Simulation summary

formula & space group & system & functional & remark & energy gain of the trapped state over the delocalized state [eV] \\
\hline
InGa3N4 & P-43m & self-trapped hole & r²SCAN & no self-trapped carrier was found & 0.00 \\